Calculated properties

r²SCAN+rVV10 predicts that a single Na adatom on monolayer h-BN (remark: this method missed its lab check on metal adatoms) has an adsorption energy relative to the free atom (negative = bound) of -0.135 eV.

HSE06+D3(BJ)//r²SCAN+rVV10 gives a single Ga adatom on one-layer MoSe2 (remark: the same calculation in r2SCAN+rVV10 missed its lab check on metal adatoms; D3's coefficients switch near this geometry) an adsorption energy relative to the free atom (negative = bound) of -1.451 eV.

DFT (PBEsol) gives a single Mo adatom on 3% biaxially tensile-strained Pt(111) (remark: the same calculation in r2SCAN+rVV10 missed its lab check on metal adatoms) an adsorption energy relative to the free atom (negative = bound) of -6.149 eV.

r²SCAN+rVV10 predicts that a lone Ru adatom on a single pseudomorphic Ru layer supported on W(110) (remark: this method missed its lab check on metal adatoms; the slab's magnetism may be an artefact; the clean slab's structure differs between functionals; the added element's arrangement is assumed) has an adsorption energy relative to the free atom (negative = bound) of -7.777 eV.